First-principles data

β-SiC, molybdenum replacing silicon (Mo_Si), charge state +2 by HSE06 (partly with r2SCAN force constants) + T-matrix (remark: not checked against measurements; the defect's scattering is probably a little low; a charged defect's resonance can depend on the cell's size; from a small supercell, whose images affect the defect strongly) -> lowest resonant phonon-scattering frequency, sharp or broad, from the scattering phase shifts 5.7 THz